Calculated properties

[DFT (r2SCAN)] Pt3 Zn2 Zr1 [#164]: mean Bader basin volume (Zr) = 12.3 Å³, mean Bader basin volume (Pt) = 20.4 Å³, mean Bader basin volume (Zn) = 10.9 Å³
[DFT (r2SCAN)] LiAc2TaS6 [R-3]: mean Bader basin volume (Li) = 3.3 Å³, mean Bader basin volume (Ac) = 24.7 Å³, mean Bader basin volume (Ta) = 11.5 Å³, mean Bader basin volume (S) = 26.8 Å³